First-principles data

Crystal; Space group; Functional; Remark; m_h* (harmonic average over directions) [mₑ]
SnSO5; C2/c; GGA-PBEsol; doubtful; 3.843